DFT results

crystal	case	method	remark	lg θeq for molecular adsorption at 250 °C, with no reactions considered
methylated amorphous SiO2 with 2.8 × 10¹⁴ Si-CH3/cm² and 1.4 × 10¹⁴ OH/cm² (SiOCH model)	tris(dimethylamino)(methyl)silane adsorbed, 1.45 nm² slab cell, gas phase at 10 Pa	transition-state theory on HSE06-D3(BJ)//r2SCAN+rVV10	not checked against measurements; one patch of a glass that a learned potential made; the slab may have a lower form	-6.1